tetragonal SrLaBi (#139), (001) face
functional: r²SCAN+rVV10
work function: 2.1 eV

tetragonal Y4AlSe3 (#139), (100) face
functional: r²SCAN
work function: 3.2 eV

tetragonal Cu4Ge (#87), (100) face
functional: r²SCAN
work function: 4.3 eV

hcp Al, (20-21) face
functional: r²SCAN
work function: 4.2 eV
lab value: Al (fcc, Fm-3m): work function 4.2 eV (photoelectric)

monoclinic Zr6Ni2N (#12), (001) face, non-spin-polarized
functional: r²SCAN
work function: 3.1 eV

ThGe2 (Cmmm), (110) surface
functional: GGA-PBEsol
work function: 4.3 eV

tetragonal ZrVGe (#139), (112) face
functional: GGA-PBEsol
work function: 4.3 eV

La2Ni (Pnma), (001) surface, no spin
functional: GGA-PBEsol
work function: 2.5 eV